Simulation summary

Task: estimate the rev-vdW-DF2 result for the band of the O-H stretch of weakly hydrogen-bonded OH bonded to Al and Hf (one mode per cell) at the reacting site after the step O-H* + AlEt3 → O-AlEt2* + C2H6 on hydroxylated monoclinic HfO2(-111), with 2.3 terminal OH and 2.3 bridging OH per nm² (1.3 nm² cell) (remark: the product may have lower forms).
Answer: bond length averaged over the stretching bonds 0.977 Å

Task: estimate the PBE0-D3(BJ)/SMD//B3LYP-D4 result for the oxidation of the Ge–Si bond in SiGe (modeled as a Ge(SiH3)2(OH)-SiH3 cluster) by H2O2 together with F⁻ in aqueous solution (stepwise oxidation mechanism, with 3 additional explicit waters, etchant as a preformed complex at 1 M) (remark: this method missed its lab check; no saddle was found, so a constrained structure stands in for it).
Answer: Gibbs energy of the Ge–Si cleavage transition state (TS2) at 25 °C measured from the reactants at infinite separation 43.9 kJ mol⁻¹ and G_rel of TS3 (Si–O formation + H transfer, 25 °C, zero at isolated reactants) 42.0 kJ mol⁻¹

Task: estimate the RPBE result for scandium mononitride (ScN) (Fm-3m, No. 225) (pure shear stress on the (111) plane in the [11-2] direction).
Answer: shear force per unit deformed area at 1.4% shear strain 1.92 GPa, shear force per unit deformed area at 3.5% shear strain 4.86 GPa and shear force per unit deformed area at 7% shear strain 9.78 GPa

Task: estimate the ωB97M-V//r2SCAN+rVV10 result for the reaction PH3(g) → PH2* + H* (dissociative adsorption; PH2 goes to the In atom and H to the Sb atom) at two bonded surface atoms (bare In and bare Sb) on clean InSb(110) (1.80 nm² cell) (remark: r2SCAN+rVV10 missed its lab check on barriers).
Answer: transition-state energy relative to the adsorbed state 1.77 eV, E_TS relative to separated reactants 1.11 eV and reverse activation energy 1.38 eV

Task: estimate the r2SCAN-D4/SMD//B3LYP-D4 result for Si–O bond cleavage in Si(OH)3-OSi(OH)2F (a cluster model of SiO2) by HF2⁻ in aqueous solution (with 3 extra explicit water molecules and 1 M etchant, via an associative route) (remark: this method missed its lab check).
Answer: complexation free energy at 25 °C (reactant complex minus separated reactants) -22.2 kJ mol⁻¹, Gibbs free energy of the first transition state (Si-F bond formation) relative to the separated reactants at 25 °C 32.7 kJ mol⁻¹, Gibbs free energy of the intermediate (adduct) relative to the separated reactants at 25 °C 3.3 kJ mol⁻¹, Gibbs free energy ΔG at 25 °C of the second transition state, in which the Si–O bond breaks and H is transferred, referenced to infinitely separated reactants 14.5 kJ mol⁻¹ and free energy of the product complex with respect to the isolated reactants at 25 °C -13.6 kJ mol⁻¹

Task: estimate the r²SCAN result for Pca2₁ HfO2 with 6.25% Y on cation sites and compensating vacancies on 1.56% of O sites, dopants filling adjacent cation planes perpendicular to the b axis in turn (Hf30Y2O63 supercell, cell shape and volume relaxed to zero stress) (remark: not checked against measurements).
Answer: ⟨ε_∞⟩ 4.64

Task: estimate the r2SCAN+rVV10//rev-vdW-DF2 result for the reaction Ir(cyclo[C(CH2)CHCHCHCH])* → Ir* + cyclo[C(CH2)CHCHCHCH]* on Ir(100) (remark: the same calculation in rev-vdW-DF2 missed its lab check; an adsorbate's ring lies on the surface, and has nearly left its metal).
Answer: E_TS − E_IS, with the adsorbed reactant as initial state 1.49 eV

Q: What does HSE06 ΔSCF on r2SCAN+rVV10 geometries give for a surface O atom (bonded to H and 2 Ga; level with the adsorbate-free surface's top heavy atom) beside reacted HBr (split into Br (on Ga) and H (on O)) on pristine β-Ga2O3(010) (adsorbed at a surface density of 0.73 × 10¹⁴ per cm²) (remark: its lab check passed, but had no case like this; the surface is metastable, as it has a lower form; other products may be lower)?
A: The O 1s binding energy (referenced to the vacuum level of the adsorbate-free surface, calibrated to one measured line) is 538.61 eV and the binding energy offset of the oxygen 1s photoemission peak from the substrate's own peak is 2.32 eV.

Task: estimate the HSE06-D3(BJ)//r2SCAN+rVV10 with a ωB97M-V cluster correction result for the etch step (*Ge)(*Si)(*SiH)GeH + HF(g) → (*Ge)(*Si)GeHF + *SiH2 (HF breaking the Ge-Si dimer bond) on Si0.5Ge0.5(100)-(2×1), with one H on each dimer atom (at the Ge that starts bonded to H at 1.54, Si at 2.40, Si at 2.46 and Ge at 2.44 Å, whose 2.46 Å bond breaks, 1.22 nm² cell) (remark: r2SCAN+rVV10 missed its lab check on barriers; one random arrangement of the alloy).
Answer: intrinsic activation barrier (referenced to the adsorbed reactants) 1.72 eV, TS energy relative to isolated reactants 1.52 eV, reverse activation energy 2.00 eV and E_a,overall (largest value of later-state energy minus earlier-state energy) 1.72 eV

Q: What does DD-PBE0 on HSE06 geometries give for a pair made of the C self-interstitial and substitutional B (C_i–B_C) in cubic diamond (carbon) (charge 0, spin 1/2, about Cs symmetry, nucleus: C with 4 C at 1.44 to 1.58 Å, 2.2 Å from the atom with the most spin, mean of 2 alike)?
A: The isotropic HFCC for ¹³C is 70.1 MHz, the dipolar part of the ¹³C hyperfine interaction, (A∥ − A_iso)/2 is 6.22 MHz and the net unpaired spin inside the atomic Voronoi polyhedron is 0.046 electrons.

Task: estimate the HSE result for Li on Ga's site next to interstitial F in wurtzite GaN (P63mc) (net spin 1 μB at charge -2 and 0 μB at charge -3) (remark: the pair isn't bound at some charges; such energies were too low in their lab check).
Answer: vertical absorption energy for exciting an electron from the defect at charge -3 to the conduction band 1.83 eV and E_em for hole capture at q = -3 (vertical, if radiative) 1.38 eV

Q: What does r2SCAN+rVV10 give for the Fe(001)/P4mm-BaTiO3(001)/Fe(001) junction in short circuit (16 cation planes thick, ending in TiO2 below and BaO above, bcc Fe strained to fit the film, abrupt single-domain model, polarized away from the top interface, reached by spontaneous reversal from the opposite polarity) (remark: not checked against measurements; carriers spilled into the film in r2SCAN+rVV10, so barriers and fields reflect a pinned band edge, not the interface)?
A: The E_z in the film (+z along the out-of-plane polarization) is -0.1 MV/cm.

Q: What does r2SCAN+rVV10 on r2SCAN geometries give for an extra Ge atom in amorphous La2O3 (charge +2, mean over cells) (remark: not checked against measurements; a learned potential made the glass; a saddle is unconfirmed; a lower path may be missing; the glass settles at the lowest site, which raises the barrier)?
A: The activation barrier for moving 10 Å from the ground-state site is 6.08 eV.

Task: estimate the r²SCAN result for the recoil ejection of SiHCl from the surface of dimerized Si(100) (2×1) precovered with one H per dimer atom and loaded with an additional 2.5 HCl per nm² (SiHCl group with 2 Si–Si bonds to the solid and its Si at 3.12 Å below the outermost atom, launched as a whole along the outward normal, 1.18 nm² surface cell, T = 0 K).
Answer: mean length of its Si-Si bonds to the surface before the kick 2.34 Å, intra-group Si-H bond length in the unkicked structure 1.49 Å, intra-group Si-Cl bond length in the unkicked structure 2.07 Å and group Bader charge q_Bader before recoil -0.17 e

Task: estimate the HSE result for tetragonal HfO2:Ba,Mo (P42/nmc, 3.12% Ba and 3.12% Mo relative to all cations) (zero stress, one Hf30BaMoO64 special quasirandom structure (SQS)) (remark: not checked against measurements; the tetragonal cell is distorted, and is tetragonal only on average).
Answer: computed electronic band gap (counting any defect levels) 3.8 eV

Task: estimate the r2SCAN molecular dynamics result for the recoil ejection of Cl from the surface of clean Cu(100) + 7.9 Cl/nm² (Cl knocked outward at 0° to the surface normal, no atom higher, 4 Cl-Cu bonds to the substrate, 1.01 nm² supercell at 0 K) (remark: not checked against measurements).
Answer: estimated outward translational energy of the desorbed Cl atom after a recoil of 3.582 eV 0.19 eV and estimated outward translational energy of the desorbed Cl atom after a recoil of 4.836 eV 1.45 eV

Task: estimate the ωB97M-V/C-PCM//B3LYP-D4 result for HF-assisted H2O2 oxidation of the Si–H bond in Si(SiH3)2(OH)-H in water (Si cluster model) (stepwise oxidation mechanism, with 3 additional explicit waters, etchant as a preformed complex at 1 M) (remark: this method missed its lab check).
Answer: Gibbs energy of activation at 25 °C taken as the largest increase from the reactants or any preceding minimum 121.1 kJ mol⁻¹ and log10(k_Eyring/s⁻¹) per bond at 25 °C with 1 mol/L pre-associated etchant -8.4

Task: estimate the r2SCAN+rVV10 result for a gain peak (mostly the N-H stretch of NH bonded to N and two Rh) in the infrared difference spectrum (after less before, reacting groups only, field normal to the surface, 20 cm-1 line width) of the step N2H4 → NHNH2* + H* (N2H4 dissociates at a bond to H) on pristine Rh(111) (1.0 nm² per periodic cell) (remark: not checked against measurements; the product may have lower forms).
Answer: height-matched single-line IR intensity gained per simulation cell 4.1 km/mol

Task: estimate the harmonic transition-state theory on r2SCAN+rVV10//rev-vdW-DF2 result for the reaction SiH3N(CH3)2* → N(CH3)2* + SiH3* on Si-terminated tetragonal WSi2(112) precovered with 18.5 W per nm² (1.24 nm² cell) (remark: the same calculation in rev-vdW-DF2 missed its lab check on clean surfaces' barriers; a pose with a barely broken bond is lower; an adsorbed state may be short-lived; it may split as it lands; the barrier may be too high, as the path starts above the reactants' lowest state; the layer is metastable; may be too fast, as any rise to the separated fragments isn't counted; further bonds break past the saddle).
Answer: base-10 logarithm of the forward reaction rate constant in s⁻¹ at 200 °C 1.5, base-10 logarithm of the forward reaction rate constant in s⁻¹ at 300 °C 3.5 and base-10 logarithm of the forward reaction rate constant in s⁻¹ at 400 °C 4.9

Q: What does r2SCAN+rVV10 give for an M-phase (P21/c) HfO2 (-111) film with 6 layers of metal ions and vacuum on both sides (without passivation, 1 Ce_Hf per 44 Å² cell, dopants in the slab's central layers) (remark: not checked against measurements)?
A: The mean change on doping in the bond vectors of cation layer 1, counted from the surface, mean of both faces is 0.01 Å, the mean change on doping in the bond vectors of cation layer 2, counted from the surface, mean of both faces is 0.02 Å and the mean change on doping in the bond vectors of cation layer 3, counted from the surface, mean of both faces is 0.07 Å.

Task: estimate the r2SCAN molecular dynamics result for the recoil ejection of H from the surface of reconstructed amorphous SiO2 with OH, plus 0.7 HCl per nm² (kick along the outward normal to the H atom and not to its ligands, which has 1 H-Cl bond to the surface or its ligands and lies 0.71 Å below the highest atom, 1.45 nm² cell at 0 K) (remark: not checked against measurements; a learned potential made the glass).
Answer: estimated outward translational energy of the desorbed H atom after a recoil of 6.091 eV 0.06 eV and estimated outward translational energy of the desorbed H atom after a recoil of 6.912 eV 1.25 eV

Q: What does HSE06 on r2SCAN geometries give for an O atom (bonded to 2 In and 1 Ga; 2.83 Å from the defect) at interstitial H (charge +1; as a hydroxyl; nearest metals In at 2.6 Å, In at 2.6 Å, In at 2.6 Å, Ga at 2.7 Å and In at 2.8 Å) in amorphous multicomponent oxide with In, Ga and Zn cations in a mole ratio of 3:1:1 (remark: such values missed their lab check; a learned potential made the glass; includes a lasting rearrangement of the glass)?
A: The ¹⁷O quadrupole coupling C_Q (eQV_zz/h) is 6.05 MHz.

Q: What does r2SCAN ΔSCF on r2SCAN+rVV10 geometries give for a surface Al atom (bonded to 3 O, and to Cl of the adsorbate; 0.5 Å above the adsorbate-free surface's top heavy atom) beside reacted WOCl4 (split into Cl2OW (on Al and O) and 2 × Cl (on Al)) on bare α-Al2O3(0001) (coverage 0.73 per nm²) (remark: its lab check passed, but had no case like this; its calibration, in a metal, may not carry over; other products may be lower)?
A: The Al 2p3/2 binding energy (referenced to the vacuum level of the adsorbate-free surface, calibrated to one measured line) is 78.03 eV.

Q: What does LAK on r2SCAN geometries give for cubic BN (F-43m) with a 6.25% Si fraction on the B sublattice (5.3×10²¹ cm⁻³) (regularly spaced neutral dopants, constrained to the pristine r2SCAN cell, no SO coupling) (remark: not checked against measurements)?
A: The Fermi level relative to the conduction band minimum of the undoped host at the same electron concentration with a jellium background is 1.112 eV.